Cu$_{4}$SbSn (P4mm) was studied in r²SCAN, where its single-crystal elastic constant C33 equals 189.1 GPa, its single-crystal elastic constant C44 equals 40.06 GPa, its ν$_{VRH}$ equals 0.315, its speed of sound (longitudinal, polycrystalline) equals 4.316 km s⁻¹, its polycrystalline shear wave velocity equals 2.245 km s⁻¹ and its Debye temperature derived from elastic moduli equals 297.4 K. Within r²SCAN, CoNb$_{2}$Ru$_{3}$ (R$\bar{3}$m) (keeping the Nb$_{2}$Fe$_{3}$Co lattice) is found to have an electronic DOS in a window of about ±0.2 eV centered on the Fermi energy of 1.053 states/eV per atom. Within HSE06, C$_{4}$Hf$_{2}$SiTi (P3m1) (P3m1 site ordering, fraction of unlike pairs = 30%) is found to have a crystal density of 7.309 g/cm^3, a mean nearest-neighbor separation of 2.011 Å, a length of lattice vector a of 3.403 Å and a unit cell dimension c of 21.79 Å. Within r2SCANh, AsSc$_{3}$Te$_{4}$Zn (P1) is found to have a theoretical energy band gap of 2.33 eV. Within MS0, Au$_{4}$LaSn (F$\bar{4}$3m) is found to have an electronic DOS in a window of about ±0.2 eV centered on the Fermi energy of 0.368 states/eV per atom. Al$_{2}$IrMg$_{4}$Pt (P$\bar{6}$m2) was studied in PBEsol, where its single-crystal elastic constant C33 equals 129.8 GPa, its single-crystal elastic constant C44 equals 51.61 GPa, its ν$_{VRH}$ equals 0.286, its speed of sound (longitudinal, polycrystalline) equals 5.074 km s⁻¹, its polycrystalline shear wave velocity equals 2.778 km s⁻¹ and its Debye temperature derived from elastic moduli equals 355.5 K. Within PBEsol, O$_{8}$Si$_{2}$SnZr (I$\bar{4}$) is found to have a theoretical energy band gap of 2.97 eV. Co$_{13}$Fe$_{3}$ (Amm2) was studied in MACE-MPA-0 (machine-learned potential), where its lowest optical-branch frequency at the BZ center (negative for an imaginary mode) equals 94.80 cm⁻¹. IrMo$_{4}$NiPt$_{2}$ (Amm2) was studied in LDA (remark: doubtful: it includes the strain energy of another functional's geometry), where its formation energy from the elements equals -0.12 eV atom⁻¹. Nb$_{2}$PtV (P4$_{2}$/mmc) (↑↓↑↓ spin stacking of (100) planes) was studied in HSEsol (remark: doubtful), where its volume equals 15.8 Å^3/atom. HfZr2CrC4 (C2/m) (on the lattice of HfTi2CrC4) was studied in HSE06, where its electronic DOS in a window of about ±0.2 eV centered on the Fermi energy equals 0.139 states/eV per atom, its electron spin polarization in an energy window around E$_{F}$ equals 22.95 % and its highest spin moment of any atom equals 2.039 Bohr magnetons. Fe$_{2}$GeMnSi (Pmm2) was studied in HSE06, where its magnetic moment equals 1.75 μB per atom. Zn2SSe (R3m) (at 3 GPa) was studied in PBEsol, where its harmonic mean of the directional hole effective masses equals 0.287 mₑ. Ga$_{2}$GeIn$_{2}$O$_{8}$ (C2/m) ((001) plane strained biaxially by -3%) was studied in revTPSS, where its theoretical energy band gap equals 1.98 eV. Within MACE-MPA-0 (machine-learned potential), P$_{3}$Y$_{2}$Zr (P$\bar{3}$m1) is found to have a formation energy from the elements of -1.55 eV atom⁻¹. Li$_{9}$NSe$_{3}$ (Pm$\bar{3}$m) was studied in HLE16, where its CBM effective mass equals 0.42 mₑ.